Calculated properties

Formula; Case; Method; Remark; Result
freestanding (-111)-oriented monoclinic ZrO2 (P21/c) thin film with a thickness of 6 cation layers; bare, doped with 1 Sr for Zr and 1 O vacancy per 44 Å² cell, dopants in the second cation layer; one-shot HSE06 on r²SCAN+rVV10 orbitals and geometries; not checked against measurements; dopant formation energy with rock-salt SrO as source and monoclinic ZrO2 as sink 1.085 eV per Sr
a free-standing (001) film of 6 cation layers cut from polar orthorhombic (Pca21) Hf0.5Zr0.5O2; polar axis c, Hf and Zr in alternate planes, 1×2 cell, with 2 × (OH⁻ added on the positive face and H⁺ added on the negative face), doped with 1 Sr for Hf and 1 O vacancy per 53 Å² cell, dopants in the middle layers; one-shot HSE06 on r²SCAN+rVV10 orbitals and geometries; "not checked against measurements; the doped film is only metastable"; dopant formation energy with rock-salt SrO as source and monoclinic HfO2 as sink -0.192 eV per Sr